* trigonal Zn8BN (P3m1, #156), wavelength: 532, thickness: 10: DFT-PBEsol absolute reflectance anisotropy between polarizations at 532 nm 5 points